| Compound | Space group | Method | Result |
|---|---|---|---|
| monoclinic La2MgRu2 | C2/c | r2SCAN meta-GGA | absolute value of eQV_zz/h at the magnesium nucleus 10.1 MHz; position of the highest-frequency peak in the magnesium NQR spectrum 2.73 MHz; V_zz at the Ru nucleus -12.3 ×10²¹ V/m²; asymmetry parameter of the electric field gradient at Ru 0.80; absolute value of eQV_zz/h at the ruthenium nucleus 136 MHz; position of the highest-frequency peak in the ruthenium NQR spectrum 37.3 MHz |
| BaPtAl2 | R-3m | r2SCAN meta-GGA | absolute value of eQV_zz/h at the aluminum nucleus 13.9 MHz; position of the highest-frequency peak in the aluminum NQR spectrum 4.18 MHz |
| trigonal NaNiFeF6 | P-31c | r2SCAN+U | absolute value of eQV_zz/h at the nickel nucleus 1.12 MHz; position of the highest-frequency peak in the nickel NQR spectrum 0.560 MHz; V_zz at the Fe nucleus 1.90 ×10²¹ V/m²; asymmetry parameter of the electric field gradient at Fe 0.00; V_zz at the F nucleus -6.64 ×10²¹ V/m²; asymmetry parameter of the electric field gradient at F 0.54 |
| SrMnF5 | C2/c | r2SCAN+U | absolute value of eQV_zz/h at the manganese nucleus 45.6 MHz; position of the highest-frequency peak in the manganese NQR spectrum 12.6 MHz |
| tetragonal CoGaSn | I4/mmm | r2SCAN meta-GGA | absolute value of eQV_zz/h at the gallium nucleus 45.8 MHz; position of the highest-frequency peak in the gallium NQR spectrum 25.8 MHz; V_zz at the Sn nucleus -10.9 ×10²¹ V/m²; asymmetry parameter of the electric field gradient at Sn 0.00 |
| orthorhombic CeNiRu2B2 | Cmmm | r2SCAN meta-GGA | absolute value of eQV_zz/h at the ruthenium nucleus 77.8 MHz; position of the highest-frequency peak in the ruthenium NQR spectrum 21.2 MHz; V_zz at the B nucleus 0.31 ×10²¹ V/m²; asymmetry parameter of the electric field gradient at B 0.25; absolute value of eQV_zz/h at the boron nucleus 0.302 MHz; position of the highest-frequency peak in the boron NQR spectrum 0.152 MHz |
| hexagonal Sr2CuZn2P3 | P6_3/mmc | r2SCAN meta-GGA | absolute value of eQV_zz/h at the copper nucleus 65.8 MHz; position of the highest-frequency peak in the copper NQR spectrum 32.9 MHz; V_zz at the Zn nucleus 1.14 ×10²¹ V/m²; asymmetry parameter of the electric field gradient at Zn 0.00; absolute value of eQV_zz/h at the zinc nucleus 3.35 MHz; position of the highest-frequency peak in the zinc NQR spectrum 1.01 MHz |
| Ba3Pd4In4 | I-43m | r2SCAN meta-GGA | absolute value of eQV_zz/h at the palladium nucleus 43.0 MHz; position of the highest-frequency peak in the palladium NQR spectrum 12.9 MHz; V_zz at the In nucleus -16.0 ×10²¹ V/m²; asymmetry parameter of the electric field gradient at In 0.00; absolute value of eQV_zz/h at the indium nucleus 298 MHz; position of the highest-frequency peak in the indium NQR spectrum 49.7 MHz |
| La3Ta2P2N4 | I4/mmm | r2SCAN meta-GGA | absolute value of eQV_zz/h at the nitrogen nucleus 1.61 MHz; position of the highest-frequency peak in the nitrogen NQR spectrum 1.35 MHz |
| tetragonal CeTcMnSi2 | I-4m2 | r2SCAN meta-GGA | absolute value of eQV_zz/h at the manganese nucleus 20.9 MHz; position of the highest-frequency peak in the manganese NQR spectrum 6.28 MHz; V_zz at the Si nucleus 2.34 ×10²¹ V/m²; asymmetry parameter of the electric field gradient at Si 0.73 |
| orthorhombic Pd4InGe | Pnma | r2SCAN meta-GGA | absolute value of eQV_zz/h at the germanium nucleus 14.5 MHz; position of the highest-frequency peak in the germanium NQR spectrum 2.41 MHz |
| tetragonal Sc2NbCu | P4/mmm | r2SCAN meta-GGA | absolute value of eQV_zz/h at the niobium nucleus 10.4 MHz; position of the highest-frequency peak in the niobium NQR spectrum 1.74 MHz; V_zz at the Cu nucleus -0.57 ×10²¹ V/m²; asymmetry parameter of the electric field gradient at Cu 0.00; absolute value of eQV_zz/h at the copper nucleus 3.01 MHz; position of the highest-frequency peak in the copper NQR spectrum 1.51 MHz |